According to DFT (PBE), the trigonal Sc2AlN3 (10-10) surface (P-3m1) (8.1 Å thick film) has an E_vac − E_CBM of 3.1 eV.